Computed values

Crystal; Case; Theory; Remark; Result
a-InGaZnO (In:Ga:Zn = 4:1:1); O atom (bonded to 2 In, 1 Ga and 1 Zn at 1.89 to 2.28 Å), non-defective cell, melt-quench realization 4; LAK on r2SCAN geometries; "such values missed their lab check; a learned potential made the glass"; ¹⁷O NMR quadrupolar coupling parameter C_Q 3.28 MHz
reaction Ru(CH2CHCHCH2)(PhEt)(g) + 8/7 chd(g) → Ru(s) + PhEt(g) + 38/21 C6H6(g) + 15/7 H2(g); PhEt: ethylbenzene, chd: 1,3-cyclohexadiene; ωB97M-V with measured sublimation enthalpies; this method missed its lab check; reaction enthalpy at 298 K -1.97 eV
acetylacetone (enol) adsorbed on a free monolayer of MoS2, with one top S in 16 missing; adsorbed as the whole molecule, 0.72 per square nanometre; HSE06-D3//r2SCAN+rVV10; not checked against measurements; energy of adsorption, negative when adsorption is favorable -0.71 eV
wurtzite-type Al0.67Sc0.33N with lanthanum substituted on 16.7% of the cation sites; (0001) thin film, in-plane biaxial strain +2%, one Al24Sc16La8N48 quasirandom supercell, homogeneous ferroelectric switching along the path through the planar h-BN-like configuration; r2SCAN+rVV10; not checked against measurements; "polarization switching barrier 177.4 meV per formula unit; energy difference between the reversed and initial states at fixed dopant positions 7.9 meV per formula unit; spontaneous polarization P_s (half the switched charge along c) 83.5 μC/cm²"